{"formula": "Fe16InGa", "sg": "C2/m", "xc": "r2SCAN", "remark": "doubtful", "ΔE_mix vs. I4/mmm Fe8Ga and I4/mmm Fe8In [meV per atom]": 6.543}